Pb2STe(11-20) surface [R-3m], 6.7 Å thin film; HSEsol; electron affinity: 4.48 eV
CuIn2PS2(100) surface [I-4m2], 8.0 Å thin film; PBEsol; electron affinity: 4.51 eV